DFT results

Task: estimate the r2SCAN on r2SCAN+rVV10 geometries result for a surface O atom (bonded to H and Hf, and to Al of the adsorbate; 0.2 Å below the adsorbate-free surface's top heavy atom) beside the adsorbed product of the step O-H* + AlMe2(OiPr) → O-AlMe(OiPr)* + CH4 on (-111) face of monoclinic-phase HfO$_2$ hydroxylated to 2.3 terminal and 2.3 bridging OH nm⁻² with 2.3 coadsorbed H$_2$O nm⁻² (adsorption density 0.76 nm⁻²) (remark: the product may have lower forms).
Answer: Bader charge of O (ground state) -1.46 e and Bader charge of O (with the core hole, counting its charge) -0.88 e